Simulation summary

Compound  Case  Method  Remark  Result
α-cristobalite SiO2(101) with 4.9 single silanols per nm²  etch step (*O)3SiF + H2S(g) → (*O)2SiF(SH) + *OH (H2S breaking the Si-O back bond), 1.63 nm² cell  RPBE//r²SCAN+rVV10  r2SCAN+rVV10 missed its lab check on barriers  Ea (from the adsorbed state) 1.97 eV; transition-state energy relative to the separated reactants 1.79 eV; reverse barrier 0.12 eV
Si(110), with one F on each top Si atom  etch step (*Si)(*SiF)SiF2 + H(g) → (*Si)SiHF2 + *SiF• (H• breaking the Si-Si chain bond; once the site has reacted with 1 F2), 1.25 nm² cell  r²SCAN+rVV10  this method missed its lab check on barriers; no saddle was found; semilocal DFT tends to lower or remove radicals' barriers  activation energy Ea referenced to the path's starting point 0.00 eV